The reaction EtI → C2H4I* + H* (by C-H scission, with the H going to the surface's N; EtI = iodoethane) on bare TiN(100) (1.16 nm² cell) was studied in r2SCAN+rVV10, where its H–N separation at the saddle point for the bond that forms equals 1.23 Å, its d_TS(C–H) of the bond cleaved in the reaction equals 1.49 Å and its lower limit of the transition-state imaginary frequency equals 1103 cm-1.

Within r2SCAN+rVV10, the reaction C4H10N* + H2 → BuNH2 + H* at a full inhibitor layer of butylamine (bound by BuNH2 → C4H10N* + ½ H2; 5.9 per nm²) on clean Mo(110) (slab cell with a surface area of 1.54 nm²) is found to have a H–N separation at the saddle point for the bond that forms of 1.30 Å, a transition-state distance of the cleaved H-H bond of 2.94 Å, a shorter of the two scissile nitrogen–molybdenum bond distances at the transition state of 2.24 Å, a nitrogen–molybdenum distance in the transition state for the longer of the two such bonds broken in the reaction of 2.50 Å, a lower limit of the transition-state imaginary frequency of 1224 cm-1 and a ZPE(TS) − ZPE(separated reactants) of 0.05 eV.

The reaction Mo(NMe2)3* + H2 → MoH(NMe2)2* + HNMe2 on Cu2O(100) with 5.6 bridging OH per nm² (a model of copper's native oxide), carrying the product of O-H* + Mo(NMe2)4 → O-Mo(NMe2)3* + HNMe2 (slab cell with a surface area of 1.43 nm²) was studied in r2SCAN+rVV10 (remark: its electronic state is in doubt), where its H–N separation at the saddle point for the bond that forms equals 1.46 Å, its Mo–H separation at the saddle point for the bond that forms equals 1.95 Å, its transition-state distance of the cleaved H-H bond equals 0.92 Å, its d_TS(Mo–N) of the bond cleaved in the reaction equals 2.12 Å, its lower limit of the transition-state imaginary frequency equals 956 cm-1 and its ZPE(TS) − ZPE(separated reactants) equals 0.10 eV.

The reaction Mo(NMe2)3* + H2 → MoH(NMe2)2* + HNMe2 on disordered RuO2 layer on Ru(0001), with 3.8 OH per nm² (a model of ruthenium's native oxide), carrying the product of O-H* + Mo(NMe2)4 → O-Mo(NMe2)3* + HNMe2 (slab cell with a surface area of 1.57 nm²) was studied in r2SCAN+rVV10 (remark: one patch of a glass that a learned potential made; the precursor's own reaction is doubtful), where its H–N separation at the saddle point for the bond that forms equals 1.40 Å, its Mo–H separation at the saddle point for the bond that forms equals 1.94 Å, its transition-state distance of the cleaved H-H bond equals 0.93 Å, its d_TS(Mo–N) of the bond cleaved in the reaction equals 2.11 Å, its lower limit of the transition-state imaginary frequency equals 1072 cm-1 and its ZPE(TS) − ZPE(separated reactants) equals 0.11 eV.